| compound | symmetry | system | method | remark | surface energy [J/m²] |
|---|---|---|---|---|---|
| zinc-blende ZnS | F-43m | (110) surface, 13.3 Å film | PBEsol | - | 0.5 |
| CrB-type SrSi(100) surface | - | 7.2 Å thick film | PBE+D3(BJ) | - | 1.2 |
| iridium oxide IrO2 | P42/mnm, No. 136 | (100) facet, 6.8 Å thick film | LDA | - | 2.7 |
| tantalum niobium carbide TaNbC2 | P4/mmm, No. 123 | (110) facet, 6.7 Å thick film | PET-OMat-S (machine-learned potential) | - | 1.2 |
| sodium manganese fluoride NaMnF4 | P21/c, No. 14 | (001) facet, 11.2 Å thick film | PBEsol+U | doubtful: it includes the strain energy of another functional's geometry | 0.4 |
| gallium aluminum phosphide Ga2AlP3 | P3m1, No. 156 | (11-20) facet, 7.7 Å thick film | PBE | doubtful: it includes the strain energy of another functional's geometry | 0.8 |
| Pt2Si | P-62m | (10-10) surface, 22.5 Å film | PBEsol | doubtful: the cells may differ in a second way, such as a distortion that only some of them made, so their differences needn't come from the stated change | 1.7 |
| yttrium scandium nitride YSc2N3 | P-3m1, No. 164 | (10-10) facet, 5.7 Å thick film | PBE | - | 2.8 |